DFT results

Calculations on Hf2ZrTiO8 (space group R3m) with BLYP yield a conduction-band effective mass of 2.40 m_e.
With LDA, we obtain for B2NSb (space group P-6m2) a V/N of 15 Å³ per atom.
Calculations on GeTiO4 (space group P312) (under biaxial strain of +0.5% in the (0001) plane) with r²SCAN yield a conduction-band effective mass of 1.94 m_e.
With PBE, we obtain for Sc5InN6 (space group P2/m) (uniaxial strain ∥ [010]: +1%) a distance from N to its farthest first-shell neighbor of 2.336 Å and an average Poisson strain of -0.197 %.
Calculations on Ti2Co2NiSi4 (space group P3m1) (under biaxial strain of -0.75% in the (11-20) plane) with PBEsol yield a lattice parameter a of 3.730 Å, a cell parameter along the c axis of 10.06 Å, a crystal density of 5.229 g/cm3, an average nearest-neighbor distance of 2.324 Å, a shortest Ni–neighbor distance in the first coordination shell of 2.320 Å and a distance from Ni to its farthest first-shell neighbor of 2.478 Å.
Calculations on Ti3Nb2Cu5 (space group P3m1) (at 10 GPa) with PBEsol (remark: doubtful: the average over energy may be far from the value at the Fermi level itself, and can even change the other way) yield a mean density of states in a window of roughly ±0.2 eV centred on EF of 0.879 states/eV per atom.
With PBE0, we obtain for rock-salt SrSe (space group Fm-3m) (-2.4% uniaxial strain along [001]) a calculated smallest direct gap of 4.637 eV. In the lab, unstrained SrSe (NaCl structure, Fm-3m) shows a smallest direct gap of 4.47 eV (2 K, at X).
With LDA, we obtain for silver nitrate (AgNO3) (space group R-3c) (at the lattice parameters of NaNO3) a bulk modulus of 76 GPa. Experimentally, unstrained AgNO3 (Pbca) has a bulk modulus of 28.8 GPa.